DFT results

1. Nowotny–Juza CdLiAs: LDA E_form -0.49 eV/atom
2. triclinic IrCdRbI3BrCl2 (P1): HSE06 E_form -0.97 eV/atom
3. PbHg2ZnTe3S (Pmm2): SCAN (remark: doubtful: it includes the strain energy of another functional's geometry) E_form -0.26 eV/atom
4. tetragonal ZnNiYSi2 (I-4m2): r2SCAN E_form -0.69 eV/atom
5. monoclinic ordered In0.75Al0.25As0.25Sb0.75 (Cm): r2SCAN+SOC (remark: doubtful: it includes the strain energy of another functional's geometry) E_form -0.28 eV/atom
6. Ba2BiNbO6 (C2/m): r2SCAN E_form -2.70 eV/atom
7. cubic ZnCuAuTa (F-43m): PBEsol E_form 0.05 eV/atom
8. langasite-type Ca3Ga3Si2NbO14: r2SCAN E_form -2.87 eV/atom
9. orthorhombic AuPtY2 (Amm2): BEEF-vdW E_form -1.05 eV/atom
10. tetragonal PtMg2SrGe (I4mm): r2SCAN E_form -0.71 eV/atom
11. rhombohedral ordered Mg0.2Cd0.8Se0.2Te0.8 (R3m): PET-OMAD-S+D3(BJ) (machine-learned potential) E_form -0.40 eV/atom
12. tetragonal K4OBrI (I4mm): PBEsol E_form -1.47 eV/atom
13. TaPd (P4/nmm): HSE06 E_form -0.50 eV/atom
14. tetragonal NiLaCa2Ba (P4/mmm): r2SCAN E_form -0.06 eV/atom
15. tetragonal Ga7NP6 (I-4m2): HSE06 E_form -0.42 eV/atom
16. cubic Na3SbS4 (P-43m): LAK (remark: doubtful: it includes the strain energy of another functional's geometry) E_form -0.96 eV/atom